Simulation summary

With DFT (r2SCAN), we obtain for a neutral missing Ni atom in cubic AlNi$_3$ [Pm$\bar{3}$m, no. 221] (Ni chemical potential set to that of the pure element) (remark: not checked against measurements; run without spin, though r2SCAN would give the crystal moments) a formation energy of 1.69 eV.
With HSE06 on r2SCAN+rVV10 geometries, we obtain for ZrO$_2$ (Pca2₁) doped with Ge at 6.25% of the cation sublattice ((111)-oriented film at +1% epitaxial strain, biaxial, one Zr$_{30}$Ge$_2$O$_{64}$ special quasirandom structure, uniform switching through the Pbcm phase, oxygen ions passing through the cation planes) (remark: not checked against measurements) a switching barrier of 206.4 meV per formula unit.
Calculations on a Zn atom (bonded to 5 O at 2.03 to 2.18 Å) in InGaZnO$_4$ (amorphous, quench rate = 3 K/ps) (quenched structure 8, no defects) with r2SCAN with semicore states (remark: such values missed their lab check; a learned potential made the glass) yield a quadrupole coupling C_Q of ⁶⁷Zn of 23.4 MHz.
Calculations on Si on Cu's site in CuAl [C2/m] (the 4i Cu site whose nearest neighbor is Al at 2.38 Å, cell with β = 125°) with PBEsol + defect scattering theory (remark: not checked against measurements) yield a residual resistivity in the dilute limit (averaged over directions) of 7.15 μΩ cm per at.%.
With B2GP-PLYP-D3(BJ)//ωB97X-D3(BJ), we obtain for the gas-phase dissociation ZnCl2(SMe2) → ZnCl2 + Me2S (remark: not checked against measurements) a bond dissociation energy at 0 K of 0.81 eV.
With DFT (r2SCAN), we obtain for a free-standing 0.89 nm thick (111) film of Ir [Fm-3m] (4 atomic layers, 300 K, current along [1-21]) (remark: not checked against measurements) a ballistic conductance per width of 18.7 G₀/nm, a ballistic conductance per cross-sectional area of 1.63 ×10¹⁵ S/m², a ratio to the bulk's ballistic conductance per area of 0.821 and a ratio to the bulk's conductivity (at the same constant relaxation time) of 0.660.
With r2SCAN+rVV10, we obtain for a free-standing (110) film of 3 cation layers cut from zinc blende (F-43m) AlN (indexed with a = 4.4 Å, b = 4.4 Å, c = 4.4 Å, no adsorbates) (remark: the same calculation in HSE06 missed its lab check; the k-mesh can miss a band edge) an ionisation energy (from the bulk band edge, mean of both faces) of 6.29 eV.
With B2GP-PLYP-D3(BJ)//ωB97X-D3(BJ), we obtain for dissociative electron attachment to gas-phase ReOCl$_3$ yielding Cl⁻ and ReOCl$_2$ (remark: not checked against measurements) a thermochemical threshold energy at 0 K of -0.40 eV.